Computed values

r2SCAN + T-matrix and Boltzmann transport predicts that interstitial W in 4H-SiC (P63mc) (4H polytype, neutral, averaged over directions) (remark: this method missed its lab check) has a threshold defect concentration (lowering the lattice thermal conductivity at 300 K by 10%) of 8e+17 cm⁻³ and a threshold defect concentration (lowering the lattice thermal conductivity at 300 K by 50%) of 1.7e+19 cm⁻³.